First-principles data

We ran a mean-field microkinetic model on optB88-vdW//rev-vdW-DF2 (worse than guessing on published processes) on thermal atomic layer deposition of Rh on Rh(211) using [RhCl(CO)2]2 and SiH4 (doses: 10 Pa for 2 s then 100 Pa for 10 s, with 5 s purges) (remark: this model missed its lab check; every site acts as a step edge in the model; the model has no sink for the precursor's carbon, so any that stays limits growth; some by-products' volatility is assumed; saturation is unsure, as dense layers rebuild the surface; self-limited growth, with solid Rh2Si favoured; the cycles swing, perhaps falsely, and their mean is taken) and found that its net GPC (Rh, 100 °C) is 22 atoms/nm².